Simulation summary

r2SCANh run on PbTeO₃ [P4₁] finished: electronic permittivity = 4.66, lowest optical vibration at Γ = 36 cm⁻¹, highest vibration at Γ, with the longitudinal shift = 784 cm⁻¹
r2SCAN run on Mn₅Sn₇ [I4mm] (remark: the magnetic order is undecided) finished: largest atomic moment = 3.65 μB, magnetisation = 0.50 T, size of the spin polarisation at Fermi level = 17 %, lead of parallel spins over the best other order = -59 meV per magnetic atom
r2SCAN run on NaCuZrS₃ [Cmcm], (0 1 0) slab (remark: may be polar) finished: surface energy = 0.72 J/m²
r2SCAN+rVV10 run on BaGa₂As₂ [P2₁/c] finished: density = 5.56 g/cm³, energy above competing phases = -30 meV/atom, cohesive energy = 3.70 eV/atom [experiment: BaGa2As2 (phase not stated): density 5.53 g/cm³ (200 K, calculated from X-ray cell)]
r2SCAN run on Nb₄AlC₂ [P6₃/mmc] finished: shear modulus = 120 GPa, Young's modulus = 301 GPa
AMSET without the carriers' screening of phonons (r2SCAN's bands fitted to HSE06's, with spin-orbit coupling) run on CuTaO₃ [C2/m] finished: share of polar phonons in the pure crystal's scattering of holes at 300 K = 28 %, ratio of the best axis's peak power factor with holes at 300 K by AMSET to the worst axis's at that doping = 3.9, peak power factor with holes at 300 K by AMSET along the best axis = 2.0 μW/(cm K²), conductivity with 10¹⁹ holes per cm³ at 300 K by AMSET = 1 S/cm, mobility with 10¹⁹ holes per cm³ at 300 K by AMSET = 1 cm²/(V s)
G0W0@r2SCAN run on Li₂SiO₃ [Cmc2₁] finished: theoretical least direct gap by G0W0 with spin-orbit coupling = 9.33 eV, theoretical excess of the least direct gap over the band gap by G0W0 with spin-orbit coupling = 0.35 eV
Boltzmann equation in r2SCAN, with Ba's mass set to 40.1 run on Ba6ZrS8 [Fm-3m], temperature: 300, mass of: Ba, mass: 40.1 finished: share of the lattice thermal conductivity that is tunnelling between modes at 300 K by the Boltzmann equation in r2SCAN, with one element's mass changed = 10.00 %, share of the heat-carrying phonons' scattering that is by four-phonon collisions at 300 K by the Boltzmann equation in r2SCAN, with one element's mass changed = 8.0 %, free path beyond which half of the heat is carried at 300 K by the Boltzmann equation in r2SCAN, with one element's mass changed = 24.4 nm, lattice thermal conductivity along a at 300 K by the Boltzmann equation in r2SCAN, with one element's mass changed = 3.47 W/(m K), lattice thermal conductivity along b at 300 K by the Boltzmann equation in r2SCAN, with one element's mass changed = 3.47 W/(m K), lattice thermal conductivity along c at 300 K by the Boltzmann equation in r2SCAN, with one element's mass changed = 3.47 W/(m K)
r2SCAN+U run on Cs₃VF₈ [P6₃mc] (remark: without LO-TO splitting) finished: highest zone-center phonon frequency = 598 cm⁻¹
r2SCAN+rVV10 run on InGeSe3 [P-31m] finished: volume = 25.6 Å³ per atom
r2SCAN+rVV10 run on InSnTe₃ [R3̄], temperature: 300 finished: lattice thermal conductivity in its best direction at 300 K by the Boltzmann equation in r2SCAN = 1.69 W/(m K), mean lattice thermal conductivity with one isotope of each element at 300 K by the Boltzmann equation in r2SCAN = 1.37 W/(m K), share of the heat-carrying phonons' scattering that is by four-phonon collisions at 300 K by the Boltzmann equation in r2SCAN = 7.7 %, free path beyond which half of the heat is carried at 300 K by the Boltzmann equation in r2SCAN = 34.7 nm, lattice thermal conductivity along a at 300 K by the Boltzmann equation in r2SCAN = 1.69 W/(m K), lattice thermal conductivity along b at 300 K by the Boltzmann equation in r2SCAN = 1.69 W/(m K)
phonons alone in r2SCAN, at 300 K run on La₃PbC [Pm3̄m] finished: mean free path of electrons at 300 K in r2SCAN = 2.8 nm
evGW0 run on In₂TeS₄ [I4/m] finished: theoretical band gap = 2.83 eV
PBEsol+U, on the structure from r2SCAN run on wurtzite-stannite Cu₂MnSiS₄ finished: electronic permittivity = 7.40
Boltzmann equation in PET-MAD, on a structure that the potential relaxed and DFT didn't run on Sc₆WO₁₂ [R3̄], temperature: 300 finished: share of the lattice thermal conductivity that is tunnelling between modes at 300 K by the Boltzmann equation in a learned potential = 16.50 %, share of the heat-carrying phonons' scattering that is by four-phonon collisions at 300 K by the Boltzmann equation in a learned potential = 7.3 %, free path beyond which half of the heat is carried at 300 K by the Boltzmann equation in a learned potential = 28.3 nm, lattice thermal conductivity along a at 300 K by the Boltzmann equation in a learned potential = 4.49 W/(m K), lattice thermal conductivity along b at 300 K by the Boltzmann equation in a learned potential = 4.49 W/(m K), lattice thermal conductivity along c at 300 K by the Boltzmann equation in a learned potential = 6.70 W/(m K)
r2SCAN run on BaLu2O4 [Pnma] finished: bulk modulus = 135 GPa